* tetragonal ScCoCuSi2 (I-4m2, #119): r2SCAN avg. Bader vol. (Sc) 11.1 Å³, avg. Bader vol. (Co) 13.7 Å³, avg. Bader vol. (Cu) 13.3 Å³, avg. Bader vol. (Si) 16.2 Å³
* orthorhombic TiPd8Al2 (Immm, #71): r2SCAN avg. Bader vol. (Ti) 9.6 Å³, avg. Bader vol. (Pd) 17.9 Å³, avg. Bader vol. (Al) 6.0 Å³
* HgPtCl6 (C2/c): r²SCAN+rVV10 avg. Bader vol. (Hg) 21.4 Å³, avg. Bader vol. (Pt) 14.1 Å³, avg. Bader vol. (Cl) 26.0 Å³
* tetragonal CsCu4Se3 (P4/mmm, #123): r2SCAN avg. Bader vol. (Cs) 34.4 Å³, avg. Bader vol. (Cu) 13.8 Å³, avg. Bader vol. (Se) 26.5 Å³
* cubic Mg3P2: r2SCAN avg. Bader vol. (Mg) 6.7 Å³, avg. Bader vol. (P) 44.1 Å³
* monoclinic La3Rh4Si2 (C2/m, #12): r2SCAN avg. Bader vol. (La) 21.9 Å³, avg. Bader vol. (Rh) 23.4 Å³, avg. Bader vol. (Si) 15.6 Å³
* V2CuGa (P4/mmm): r2SCAN avg. Bader vol. (V) 11.6 Å³, avg. Bader vol. (Cu) 14.6 Å³, avg. Bader vol. (Ga) 15.7 Å³
* Y2Rh3PtGa4 (P-4m2): r2SCAN avg. Bader vol. (Y) 15.6 Å³, avg. Bader vol. (Rh) 21.9 Å³, avg. Bader vol. (Pt) 22.6 Å³, avg. Bader vol. (Ga) 14.6 Å³
* monoclinic Ba4PdP (P2/m, #10): r²SCAN+rVV10 avg. Bader vol. (Ba) 50.1 Å³, avg. Bader vol. (Pd) 44.7 Å³, avg. Bader vol. (P) 42.9 Å³
* trigonal Er2O2Se (P-3m1, #164): r2SCAN avg. Bader vol. (Er) 13.5 Å³, avg. Bader vol. (O) 13.8 Å³, avg. Bader vol. (Se) 28.6 Å³
* trigonal Ba3Si6O12N2 (P-3, #147): r2SCAN avg. Bader vol. (Ba) 24.7 Å³, avg. Bader vol. (Si) 2.9 Å³, avg. Bader vol. (O) 16.4 Å³, avg. Bader vol. (N) 15.1 Å³
* monoclinic Ta5Mo2 (C2/m, #12): r2SCAN avg. Bader vol. (Ta) 16.9 Å³, avg. Bader vol. (Mo) 18.1 Å³
* hexagonal Sc2Co12P7 (P-6, #174): r2SCAN avg. Bader vol. (Sc) 9.9 Å³, avg. Bader vol. (Co) 10.2 Å³, avg. Bader vol. (P) 13.6 Å³
* triclinic C12H10N2O5 (P-1, #2): r²SCAN+rVV10 avg. Bader vol. (C) 9.7 Å³, avg. Bader vol. (H) 4.9 Å³, avg. Bader vol. (O) 16.8 Å³, avg. Bader vol. (N) 10.0 Å³
* tetragonal NbW5Mo2 (I4/mmm, #139): r2SCAN avg. Bader vol. (Nb) 13.3 Å³, avg. Bader vol. (W) 16.9 Å³, avg. Bader vol. (Mo) 15.2 Å³
* monoclinic K2Na3TlCl6 (C2/m, #12): r²SCAN+rVV10 avg. Bader vol. (K) 20.6 Å³, avg. Bader vol. (Na) 9.4 Å³, avg. Bader vol. (Tl) 30.8 Å³, avg. Bader vol. (Cl) 35.3 Å³